Computed values

Bi2MoO6 [Cmce], (111) surface / r²SCAN+rVV10 (remark: a learned potential puts a cut that couldn't be used 0.08 J/m² lower; the crystal distorts in a learned potential) / electron affinity (semilocal DFT) 5.96 eV / ionisation energy I at the semilocal level 6.35 eV
ZrTaP [Pnma, #62] / r²SCAN / volume 17 A^3/atom
Y2MgRh2 [P4/mbm, #127] / r²SCAN / K_0 93 GPa
chalcopyrite cadmium tin phosphide / r²SCAN+rVV10 / theoretical density 4.82 g cm⁻³ / E_hull (compound itself excluded from the hull) -31 meV/atom / E_coh 3.14 eV atom⁻¹; vs experimental value: density = 4.85 g/cm³ (chalcopyrite, 298 K, X-ray)
ZrSBr [Pmmn, #59] / r²SCAN+rVV10 / total magnetic moment per atom 0.0 Bohr magnetons per atom
Be8Si7CAs4P12 [P1] / HSE06 / theoretical VBM–CBM gap 1.6 eV
lutetium cobaltite perovskite [Pnma, #62] / r²SCAN / total magnetic moment per atom 0.0 Bohr magnetons per atom
BaCu2Ga [R-3m, #166] / r²SCAN / volume 22 A^3/atom